Computed values

With HSE06@PBE, we obtain for SnPt₂S₆ (space group P-31m) a computed direct band gap of 2.036 eV.
Calculations on a 2D sheet of NiPtO₄ (space group P2/m) (2 layers thick) with GGA-PBE yield an IP of 7.33 eV.